formula  symmetry  theory  remark  E_mix (ref. NbNi2Ga and HfNi2Ga, both Fm-3m) [meV per atom]
HfNb2Ni6Ga3  Immm  SevenNet-l3i5 (machine-learned potential)  doubtful: the cell and its end members may not have kept one structure  -5.685